crystal & case & functional & remark & result \\
\hline
a-InGaZnO$_4$ model prepared by cooling at 3 K/ps & O atom (bonded to 1 In and 2 Ga; 3.98 Å from the defect) at an O vacancy (charge +2; the missing O was bonded to 2 In and 2 Ga; nearest metals Ga at 2.0 Å, Ga at 2.3 Å, In at 2.5 Å, In at 2.5 Å and Ga at 3.0 Å) & LAK on r²SCAN geometries & such values missed their lab check; a learned potential made the glass & C_Q (e²qQ/h) of ¹⁷O 4.75 MHz \\
a-SiO$_2$ with a surface OH coverage of 4.1 per nm² & reaction O-H* + AlMe3 → O-AlMe2* + CH4 (AlMe3 = trimethylaluminium) at a full inhibitor layer of (dimethylamino)trimethylsilane (bound by SiMe3(NMe2) + H* → SiC3H9* + C2H7N; 2.8 per nm²), 1.45 nm² supercell, gas pressure 10 Pa & transition-state theory on ωB97M-V//r²SCAN+rVV10 & not checked against measurements; one patch of a glass that a learned potential made; the slab has a lower form; with estimated vibrations & Arrhenius activation energy at 250 °C, relative to the adsorbed state 0.99 eV; log10 k$_{fwd}$ (k$_{fwd}$ in s⁻¹, adsorbed reactant) at 250 °C -1.2; log10(k_−1/s⁻¹) for the reverse step at 250 °C -12.3; log10 γ (γ = reaction probability per collision) at 250 °C -12.3 \\